r²SCAN+rVV10 gives the etch step (*O)TiF3 + HF(g) + H2O(g) → *OH + H2O(g) + TiF4(g) (HF breaking the last Ti-O back bond, with H2O as the proton's relay; once the site has reacted with 2 HF; Ti in place of the reacting Si atom; the site also has a dative bond to *OH) on single-silanol-terminated (101) surface of α-cristobalite SiO2 with a hydroxyl density of 4.9 nm⁻² (1.63 nm² cell) (remark: this method missed its lab check on barriers; a higher saddle may lie on the way; the saddle covers only a later part of the step; the saddle covers only part of the step) a reverse barrier (from the adsorbed products) of 0.65 eV.

r²SCAN+rVV10 predicts that the etch step (*N)2SiF2 + CH3F(g) → (*N)SiF3 + *N(CH3) (CH3F breaking the Si-N back bond; once the site has reacted with 1 HF) on amorphous Si3N4 surface with 4.3 F/nm² and 4.3 NH/nm² (at the Si that starts bonded to F at 1.58, F at 1.58, N at 1.72 and N at 1.74 Å, whose 1.72 Å bond breaks, 1.16 nm² cell) (remark: its edge-sharing tetrahedra may be unusually reactive; one patch of a glass that a learned potential made; one site of one small amorphous model; the surface is metastable, as it has a lower form) has a calculated gap of the thin slab with its surface states (with the products adsorbed) of 4.20 eV.

PBEsol ΔSCF on r²SCAN+rVV10 geometries gives an O atom (in C2H5O; bonded to C, and to 3 Mo of the surface) of reacted Si(OEt)4 (split into C6H15O3Si (on Mo and O) and C2H5O (on Mo)) on Mo(110), with half a layer of O in threefold hollows (2×1) (coverage 0.89 per nm²) (remark: not checked against measurements; other products may be lower) a core-level O 1s binding-energy shift (relative to O bonded to C and Si in gaseous Si(OEt)4, after adding the adsorbate-free surface's work function) of -0.37 eV.

r2SCAN predicts that a Zn atom (bonded to 5 O; 3.97 Å from the defect) at interstitial H (charge -1; as H on metal; nearest metals Zn at 1.7 Å, In at 1.9 Å, Zn at 2.4 Å, In at 3.1 Å and Ga at 3.5 Å) in amorphous InGaZnO4 (remark: such values missed their lab check; a learned potential made the glass; usually not the lowest form at this charge) has a quadrupole coupling C_Q of ⁶⁷Zn of 21.3 MHz and a field-gradient asymmetry η of 0.52.

PBEsol on r²SCAN geometries predicts that the intrinsic stacking fault on (111) in GaP (F-43m) (with 10×10²⁰ free holes per cm³) (remark: not checked against measurements) has a fault energy of 35.6 mJ/m².

RPBE//r²SCAN+rVV10 predicts that the etch step (*Ge)GeF3 + HF(g) + H2O(g) → *GeH + GeF4(g) + H2O(g) (HF breaking the last Ge-Ge back bond, with H2O as the proton's relay; once the site has reacted with 2 HF) on Si0.5Ge0.5(100)-(2×1), with one H on each dimer atom (1.22 nm² cell) (remark: not checked against measurements; one random arrangement of the alloy) has a co-adsorption energy of both molecules before reaction (negative if bound) of -0.31 eV, a reaction energy (from the separated reactants to the separated products) of -0.06 eV, a reaction energy (from the separated reactants to the adsorbed products, before desorption) of 1.19 eV and a desorption energy of both gaseous products of -1.25 eV.

r²SCAN+rVV10 gives the Wulff shape of antipolar orthorhombic (Pbca) ZrO2 (long axis a, with water at a chemical potential of -1.0 eV from a free molecule's energy at 0 K, built from the faces (001), (010), (011), (100), (201), (210), (211)) (remark: not checked against measurements) an area share of the (210) faces of 0.0 %.

ωB97X-D3(BJ) predicts that the transition state of the gas-phase protolysis WOCl4 + N2H4 → WO(NH2NH)Cl3 + HCl (singlet path) has a W-Cl distance (breaking bond) of 2.81 Å, a W-Cl Mayer bond order (breaking bond) of 0.36, a H-N distance (breaking bond) of 1.42 Å, a H-N Mayer bond order (breaking bond) of 0.26, a W-N distance (forming bond) of 2.09 Å and a W-N Mayer bond order (forming bond) of 1.35.

B2GP-PLYP-D3(BJ)//ωB97X-D3(BJ) predicts that the gas-phase dissociative ionization e⁻ + LiMe → Li + CH3⁺ + 2 e⁻ (remark: not checked against measurements) has a thermochemical threshold energy at 0 K of 11.69 eV.

r²SCAN+rVV10 predicts that Ni on Rh(110) in pseudomorphic registry (1 monolayer) (remark: the slab's magnetism may be an artefact) has a work function of 4.50 eV, a shortest distance from the first layer to substrate Rh of 2.46 Å, a Bader charge per atom of the first layer of 0.19 e, a magnitude of the top layer's Hirshfeld spin moment per atom of 1.05 μB and a top layer's d-band centre relative to the Fermi level of -1.71 eV.

PBE0-D3(BJ)/SMD//B3LYP-D4 gives the aqueous cleavage of the Ge-S bond of Ge(OH)3-SGeH3 (a cluster model of sulfur-passivated germanium) by water (3 further explicit waters, in pure water, associative path) (remark: this method missed its lab check; the change with temperature is unreliable) a log10 of the Eyring rate per bond in s⁻¹ (80 °C, in pure water) of -0.9 and a log10 of the Eyring rate per bond in s⁻¹ (160 °C, in pure water) of -0.3.

r²SCAN + Landauer transport gives Cl substituting for Ni at the (111) twin boundary in MnP-type NiSi (2.63 solute atoms per nm²) (remark: this method missed its lab check on pure metals' clean boundaries; may not be converged) a specific resistance added to the clean boundary's of 0.41 fΩ m², a specific resistance of 1.96 fΩ m², a mean electron reflection probability of 54.6 % and a Landauer conductance per area of 0.2781 ×10¹⁵ S/m².

rev-vdW-DF2 predicts that the reaction Al(CH3)2F* → Al(CH3)2* + F* on Al/Co-terminated CoAl(110) has a Al-F distance in the transition state (breaking bond) of 2.72 Å, a magnitude of the transition state's imaginary frequency (rigid slab) of 73 cm-1, a net Bader charge on the adsorbate in the transition state of -0.27 e and a zero-point correction to the forward barrier of -0.02 eV.

optB88-vdW//r²SCAN+rVV10 predicts that the reaction Ru(tmm)(CO)3 → Ru(tmm)(CO)2* + CO* (Ru(tmm)(CO)3 = tricarbonyl(trimethylenemethane)ruthenium) at a full inhibitor layer of ethanol (bound by EtOH → C2H5O* + ½ H2; 6.7 per nm²) on bare TiN(100) surface (1.78 nm² cell) (remark: not checked against measurements; its electronic state is in doubt) has an activation barrier (from the adsorbed state) of 2.37 eV.

scalar-relativistic PBE0 predicts that the Nb + Nb system (two neutral atoms in free space) (lowest electronic state found, classical scattering by the repulsive part of the potential, by centre-of-mass energy) (remark: not checked against measurements) has a momentum-transfer cross section (at 100 eV) of 4.42 Å², a momentum-transfer cross section (at 300 eV) of 2.98 Å², a momentum-transfer cross section (at 1000 eV) of 1.71 Å² and a momentum-transfer cross section (at 3000 eV) of 0.891 Å².

DD-PBE0 predicts that N occupying the oxygen site in amorphous 10:1:1 In-Ga-Zn oxide (at an O site originally bonded to In at 2.08 Å, Zn at 2.09 Å, In at 2.11 Å, In at 2.52 Å, Fermi level at the conduction band minimum, against ½N2 and ½O2) (remark: a learned potential made the glass; not checked against measurements, and a related check on crystals missed; one site in one model; may include the glass's own relaxation) has a formation energy (charge +1) of 5.37 eV and a formation energy (charge -1) of 3.97 eV.

ωB97M-V//PBE0-D3(BJ) predicts that the gas-phase reaction SbH2(nPr) → SbH3 + propene (remark: not checked against measurements) has an activation enthalpy at 298 K (one step) of 254.0 kJ/mol, a Gibbs energy of activation at 298 K and 1 bar (one step) of 253 kJ/mol, a Gibbs energy of activation at 500 K and 1 bar (one step) of 252 kJ/mol and a Gibbs energy of activation at 700 K and 1 bar (one step) of 250 kJ/mol.

HISS predicts that V_N near the interface of SiO2 and Si3N4, with SiO2 on top (3.6 Å into the amorphous Si3N4 from interface 2, at a site bonded to 3 Si) (remark: one site in one model; not converged with the cell's size; the same calculation in HSE06 missed its lab check) has an effective correlation energy U (charge 0) of 1.64 eV.

PBEsol predicts that randomly placed Si vacancies in MoSi2 (I4/mmm) (3.2 per 100 lattice sites, or 5% of the Si sites) has a density of 6.28 g/cm³ and a volume change from the perfect crystal with as many sites (uncertain by 0.5 points or more) of -0.7 %.

r2SCAN gives ZrSiTe (P4/nmm) (r2SCAN structure) (remark: without dispersion, so weakly bound layers or chains may lie too far apart) a product ρλ of resistivity and mean free path (constant mean free path, along a) of 20.5 ×10⁻¹⁶ Ω m², a product ρλ of resistivity and mean free path (constant mean free path, along c) of 181 ×10⁻¹⁶ Ω m² and a product ρλ of resistivity and mean free path (constant mean free path, from the conductivity's mean over directions) of 29.1 ×10⁻¹⁶ Ω m².

HSE06 on r²SCAN geometries predicts that rhombohedral InGaZnO4 (R3m) with Ge substituting for 25% of the In (3.1×10²¹ dopants per cm³) (crystal with Ga and Zn in separate layers, periodic array of neutral dopants, at the undoped r2SCAN lattice, no spin-orbit coupling) (remark: not checked against measurements) has a shift of the valence band edge on doping (aligned at the host's cores) of 0.046 eV, a spectral weight kept by the valence band edge of 97 %, a share of the valence band edge on Ge of 0.0 %, a shift of the conduction band edge on doping (aligned at the host's cores) of -0.599 eV, a spectral weight kept by the conduction band edge of 92 % and a share of the conduction band edge on Ge of 9.0 %.

ωB97M-V/SMD//B3LYP-D4 with no outer waters and a literature proton hydration energy gives the acid ionization C3H5N2⁺(aq) ⇌ H⁺(aq) + C3H4N2(aq) (ligand, in any protonation state: pyrazole) (remark: this method missed its lab check; the method's mean absolute error on like measurements is 3.0 log units) a pKa at 25 °C of -1.2 and a standard Gibbs energy of reaction at 25 °C of -6.7 kJ/mol.

r²SCAN+rVV10 predicts that the reaction O-H* + Ru(dmbd)(CO)3 → O-Ru(CO)3(dmbd·H)* (Ru(dmbd)(CO)3 = tricarbonyl(2,3-dimethylbutadiene)ruthenium) on amorphous Al2O3 with 7.2 OH/nm² (1.11 nm² cell) (remark: one patch of a glass that a learned potential made; the slab has a lower form) has a length of the new H-C bond in the product of 1.08 Å and a length of the new Ru-O bond in the product of 2.05 Å.

r2SCAN predicts that a vacancy–vacancy defect pair (V_C–V_C) in 4H-SiC (4H polytype, charge 0, on the C site with 4 Si at 1.89 Å) (remark: the vacancy's electrons may be shared out unevenly) has a Bader charge of Si (one atom 3.3 Å from the defect's centre, the lower in value of 2 sorts there) of 1.76 e, a Bader charge of Si (one atom 3.3 Å from the defect's centre, the higher in value of 2 sorts there) of 2.14 e, a Bader charge of C (one atom 3.4 Å from the defect's centre) of -2.70 e, a Bader charge of C (mean over 4 atoms 4.0 Å from the defect's centre) of -2.69 e and a Bader charge of C (one atom 4.6 Å from the defect's centre) of -2.70 e.